* CaCo2Si2 [I4/mmm], (001) top surface, current in that plane and perpendicular to [100], single crystal with fully diffuse surfaces: r2SCAN + a Boltzmann size-effect model (remark: not checked against measurements; its bulk resistivity comes from a calculation that missed its lab check) film resistivity ρ at t = 5 nm, T = 295 K 35.1 μΩ-cm, film resistivity ρ at t = 10 nm, T = 295 K 25.2 μΩ-cm, film resistivity ρ at t = 20 nm, T = 295 K 19.6 μΩ-cm
* Mo2CoB2 [Immm], (111) top surface, current along [1-10], single crystal with fully diffuse surfaces: r2SCAN + a Boltzmann size-effect model (remark: not checked against measurements; its bulk resistivity comes from a calculation that missed its lab check) film resistivity ρ at t = 5 nm, T = 295 K 25.6 μΩ-cm, film resistivity ρ at t = 10 nm, T = 295 K 21.4 μΩ-cm, film resistivity ρ at t = 20 nm, T = 295 K 19.2 μΩ-cm